DFT results

[DFT (PBEsol)] tetragonal CaPtFeSi2 (space group I-4m2): formation energy per atom = -0.78 eV atom⁻¹
[PET-OMat-S (machine-learned potential)] InGa3Sb2As2 (space group R3m): V/N = 28.4 Å3/atom